With r2SCAN+rVV10//rev-vdW-DF2, we obtain for the reaction Mo(CH2CHCH2)(CO)2* → Mo(CH2CHCH2)(CO)* + CO* on Mo(321) (remark: the same calculation in rev-vdW-DF2 missed its lab check; the saddle has no imaginary mode on a rigid slab) a barrier height from the adsorbed reactant to the transition state of 0.53 eV. With r2SCAN+rVV10//rev-vdW-DF2, we obtain for the reaction Ru(acac)(CO)2* → Ru(acac)(CO)* + CO* on Ru(10-11) (acac: acetylacetonate) (remark: the same calculation in rev-vdW-DF2 missed its lab check; only an estimate, as no saddle converged) a barrier height from the adsorbed reactant to the transition state of 0.05 eV.